First-principles data

Compound  Case  Method  Remark  ¹⁷O NMR quadrupolar coupling parameter C_Q [MHz]
amorphous InGaZnO4  O atom (bonded to 2 Ga and 2 Zn at 1.88 to 2.08 Å), defect-free, quenched sample 4  HSE06 on r2SCAN geometries  such values missed their lab check; a learned potential made the glass  2.43